DFT results

At the HSE06 level, substitutional Li on the Zn site in InGaZnO4 in P2/m, no. 10 (Ga and Zn ordered in rows, charge +1, spin 1, about C1 symmetry, nucleus: O with 1 Li at 1.95 Å and 3 In at 2.14 to 2.16 Å, 2.83 Å from the atom with the most spin) shows a ¹⁷O HFC principal value Aii (lowest in magnitude) of 1.38 MHz, a principal component of A(¹⁷O) with the second-largest magnitude of -6.18 MHz, a ¹⁷O principal hyperfine coupling constant (largest in magnitude) of -11.1 MHz and a core contribution to the ¹⁷O Fermi contact term of 5.52 MHz.